At the DFT (PBE) level, NbTiO4 (space group No. 7) (remark: doubtful: it includes the strain energy of another functional's geometry) shows a formation energy from the elements of -2.70 eV atom⁻¹.